Simulation summary

r2SCAN+rVV10 and r2SCAN run on Mg2SnSiAs4 [I-4] (remark: signs depend on the cell's orientation) finished: piezoelectric stress constant (e14) = -0.12 C/m2, piezoelectric stress constant (e15) = 0.04 C/m2, piezoelectric stress constant (e31) = -0.02 C/m2, piezoelectric stress constant (e36) = -0.12 C/m2
r²SCAN run on melilite-type Be2Er2GeO7 (remark: signs depend on the cell's orientation) finished: piezoelectric stress constant (e14) = 0.29 C/m2, piezoelectric stress constant (e36) = 0.20 C/m2
r²SCAN run on CsMoO11N3 [C2] (remark: signs depend on the cell's orientation) finished: piezoelectric stress constant (e34) = -0.01 C/m2, piezoelectric stress constant (e36) = -0.02 C/m2
r²SCAN run on BeMgSi2P4 [I-4] (remark: signs depend on the cell's orientation) finished: piezoelectric stress constant (e14) = -0.02 C/m2, piezoelectric stress constant (e15) = 0.06 C/m2, piezoelectric stress constant (e31) = 0.01 C/m2, piezoelectric stress constant (e36) = -0.02 C/m2
r2SCAN+U and HSE06 run on Bi2FeTiO6 [P1] (remark: signs depend on the cell's orientation) finished: piezoelectric stress constant (e11) = 0.71 C/m2, piezoelectric stress constant (e12) = 1.07 C/m2, piezoelectric stress constant (e13) = -0.22 C/m2, piezoelectric stress constant (e14) = 0.66 C/m2, piezoelectric stress constant (e15) = 2.60 C/m2, piezoelectric stress constant (e16) = 1.88 C/m2
r²SCAN run on indium orthotantalate [I41md] (remark: signs depend on the cell's orientation) finished: piezoelectric stress constant (e15) = 0.12 C/m2, piezoelectric stress constant (e31) = -0.24 C/m2, piezoelectric stress constant (e33) = -0.53 C/m2
r²SCAN run on Li4Al3Ge3O12I [P-43n] (remark: signs depend on the cell's orientation) finished: piezoelectric stress constant (e14) = 0.17 C/m2
r2SCAN+U and HSE06 run on VMnCa2O7 [Cm] (remark: signs depend on the cell's orientation) finished: piezoelectric stress constant (e11) = 0.72 C/m2, piezoelectric stress constant (e12) = -0.07 C/m2, piezoelectric stress constant (e13) = -0.02 C/m2, piezoelectric stress constant (e15) = -0.27 C/m2, piezoelectric stress constant (e24) = 0.04 C/m2, piezoelectric stress constant (e26) = -0.04 C/m2
r2SCAN+rVV10 and r2SCAN run on TaCu2AgSe4 [P-42m] (remark: signs depend on the cell's orientation) finished: piezoelectric stress constant (e14) = -0.06 C/m2, piezoelectric stress constant (e36) = -0.10 C/m2
r2SCAN+U and PBEsol+U run on cobalt metastannate [R3c] (remark: signs depend on the cell's orientation) finished: piezoelectric stress constant (e15) = 0.11 C/m2, piezoelectric stress constant (e22) = 0.07 C/m2, piezoelectric stress constant (e31) = -0.31 C/m2, piezoelectric stress constant (e33) = -0.45 C/m2
r2SCAN and PBEsol+U run on NiY6Si2S14 [P3] (remark: signs depend on the cell's orientation) finished: piezoelectric stress constant (e11) = 0.00 C/m2, piezoelectric stress constant (e14) = 0.00 C/m2, piezoelectric stress constant (e15) = 0.24 C/m2, piezoelectric stress constant (e22) = 0.05 C/m2, piezoelectric stress constant (e31) = 0.60 C/m2, piezoelectric stress constant (e33) = -2.05 C/m2
r2SCAN+rVV10 and r2SCAN run on SnZn2Se4 [I-4] (remark: signs depend on the cell's orientation) finished: piezoelectric stress constant (e14) = -0.15 C/m2, piezoelectric stress constant (e15) = 0.09 C/m2, piezoelectric stress constant (e31) = 0.04 C/m2, piezoelectric stress constant (e36) = -0.19 C/m2
r²SCAN run on Al3CuAs2Se2 [P-4m2] (remark: signs depend on the cell's orientation) finished: piezoelectric stress constant (e15) = -0.01 C/m2, piezoelectric stress constant (e31) = -0.01 C/m2
r2SCAN+rVV10 and r2SCAN run on indium(II) telluride [P-6m2] (remark: signs depend on the cell's orientation) finished: piezoelectric stress constant (e22) = 0.01 C/m2
r2SCAN+rVV10 and r2SCAN run on SnAg2SrSe3S [P1] (remark: signs depend on the cell's orientation) finished: piezoelectric stress constant (e11) = -0.17 C/m2, piezoelectric stress constant (e12) = -0.03 C/m2, piezoelectric stress constant (e13) = -0.16 C/m2, piezoelectric stress constant (e14) = -0.03 C/m2, piezoelectric stress constant (e15) = -0.21 C/m2, piezoelectric stress constant (e16) = -0.12 C/m2
r2SCAN+rVV10 and r2SCAN run on In3AsTeSe2 [Cm] (remark: signs depend on the cell's orientation) finished: piezoelectric stress constant (e11) = 0.29 C/m2, piezoelectric stress constant (e12) = 0.13 C/m2, piezoelectric stress constant (e13) = -0.03 C/m2, piezoelectric stress constant (e15) = 0.13 C/m2, piezoelectric stress constant (e24) = 0.02 C/m2, piezoelectric stress constant (e26) = -0.04 C/m2
r2SCAN+rVV10 and r2SCAN run on ordered CdTe0.75Se0.25 [Pmm2] (remark: signs depend on the cell's orientation) finished: piezoelectric stress constant (e15) = 0.12 C/m2, piezoelectric stress constant (e24) = -0.12 C/m2, piezoelectric stress constant (e31) = 0.11 C/m2, piezoelectric stress constant (e32) = -0.11 C/m2, piezoelectric stress constant (e33) = -0.01 C/m2
r2SCAN+rVV10 and r2SCAN run on Zn2AuGaTe4 [I-42m] (remark: signs depend on the cell's orientation) finished: piezoelectric stress constant (e14) = -0.01 C/m2, piezoelectric stress constant (e36) = -0.07 C/m2
r2SCAN+rVV10 and r2SCAN run on MgSrBaAsP [Cmc21] (remark: signs depend on the cell's orientation) finished: piezoelectric stress constant (e15) = 0.08 C/m2, piezoelectric stress constant (e24) = 0.29 C/m2, piezoelectric stress constant (e31) = -0.01 C/m2, piezoelectric stress constant (e32) = 0.45 C/m2, piezoelectric stress constant (e33) = -0.69 C/m2
r2SCAN+rVV10 and r2SCAN run on ordered W0.75Mo0.25SeS [P-6m2] (remark: signs depend on the cell's orientation) finished: piezoelectric stress constant (e22) = -0.04 C/m2
r²SCAN run on Au3SbS3 [R3c] (remark: signs depend on the cell's orientation) finished: piezoelectric stress constant (e15) = -0.29 C/m2, piezoelectric stress constant (e22) = -0.05 C/m2, piezoelectric stress constant (e31) = -0.51 C/m2, piezoelectric stress constant (e33) = -0.79 C/m2
r²SCAN run on LuCOB [Cm] (remark: signs depend on the cell's orientation) finished: piezoelectric stress constant (e11) = 0.17 C/m2, piezoelectric stress constant (e12) = 0.47 C/m2, piezoelectric stress constant (e13) = -0.22 C/m2, piezoelectric stress constant (e15) = 0.19 C/m2, piezoelectric stress constant (e24) = 0.22 C/m2, piezoelectric stress constant (e26) = 0.57 C/m2
r2SCAN+rVV10 and r2SCAN run on BiZnSr2Sb [Cmc21] (remark: signs depend on the cell's orientation) finished: piezoelectric stress constant (e15) = -0.04 C/m2, piezoelectric stress constant (e24) = -0.28 C/m2, piezoelectric stress constant (e31) = -0.14 C/m2, piezoelectric stress constant (e32) = -0.54 C/m2, piezoelectric stress constant (e33) = 0.82 C/m2
r²SCAN run on ullmannite-type IrSbS (remark: signs depend on the cell's orientation) finished: piezoelectric stress constant (e14) = -0.04 C/m2